Computed values

Formula	Space group	Method	Remark	Calculated smallest valence-to-conduction band separation at the same k-point [eV]	Calculated band-gap energy (incl. SOC) [eV]
monoclinic Nd2Be2O5	C2/c, #15	HSE06	4f levels left out	5.66	5.64